First-principles data

| formula | space group | functional | result |
|---|---|---|---|
| IrTl2BiO8 | Cmmm | LAK | DOS near E_F (about ±0.4 eV) 0.089 states/eV per atom; spin polarization around the Fermi energy 57.54 %; highest spin moment of any atom 1.224 Bohr magnetons |
| Cd4N2Se | Cmcm | r²SCAN | DOS near E_F (about ±0.4 eV) 0.084 states/eV per atom |